DFT results

| Compound | Space group | Functional | Re(ε) at 633 nm | Imaginary relative permittivity (2nk) at 633 nm |
|---|---|---|---|---|
| Au3Ba2Sn | Imm2 | r²SCAN | -1.6 | 12 |
| Ba2NRh | P4/mmm | r²SCAN+rVV10 | -0.73 | 13 |
| Ag3Cu3Zn2 | Pm | r²SCAN | -20 | 6.2 |
| RhSb3Zr5 | P63/mcm | r²SCAN | 3.3 | 22 |
| RhSrZn | P4/nmm | r²SCAN | 3.6 | 12 |
| Th2Ru2Tl | Cmmm | r²SCAN | 3.3 | 21 |
| ordered NbW0.5Mo0.5 | F-43m | r²SCAN | -2.8 | 24 |
| CaIr3Sn2 | P6/mmm | r²SCAN | -5.3 | 17 |
| Ag5Zn8 | I-43m | r²SCAN | -17 | 29 |
| Ir3PtZr4 | Pm | r²SCAN | 8.3 | 19 |
| FeGeIrRu | F-43m | r²SCAN | 16 | 27 |
| AgHfY2 | P4/mmm | r²SCAN | -8.4 | 19 |
| nickel diphosphide (NiP2) | Pnnm | r²SCAN | 18 | 30 |
| As2MgPd2Y | P63/mmc | r²SCAN | 6.3 | 9.8 |
| Pd7Sn2Zr | I4/mmm | r²SCAN | -1.8 | 35 |
| Ac2Al4Au3Sn | P-4m2 | r²SCAN | 0.32 | 18 |
| Pd7Se2Sn | I4/mmm | r²SCAN | -5.3 | 14 |
| Hf2MnRu | Fm-3m | r²SCAN | 7.6 | 18 |
| Ni5Pr | P6/mmm | r²SCAN | -7.4 | 25 |
| ordered Mg2PtGa0.5Al0.5 | P-6m2 | r²SCAN | 5.0 | 15 |
| YCoC | P4/mmm | r²SCAN | -0.18 | 16 |
| AsS4Y5 | Immm | r²SCAN | -4.1 | 1.4 |
| AuGe2La | Cmcm | r²SCAN | -1.8 | 19 |
| Au2GeMg | P21/m | r²SCAN | -7.5 | 29 |
| Ge2In4Sr3 | C2/m | r²SCAN | 9.7 | 30 |
| Mo5W | Cmmm | r²SCAN | 4.2 | 31 |
| CoFeGa2 | P4/mmm | r²SCAN | -0.73 | 14 |
| Co2CuGe | I4/mmm | r²SCAN | -1.9 | 20 |
| Pd6Zn5 | Immm | r²SCAN | -6.5 | 16 |
| LaPdAgZn | R3m | r²SCAN | -6.6 | 11 |
| Fe3RuSc2 | P63/mmc | r²SCAN | -3.0 | 21 |
| InMg2Pd2 | R-3m | r²SCAN | -8.6 | 6.4 |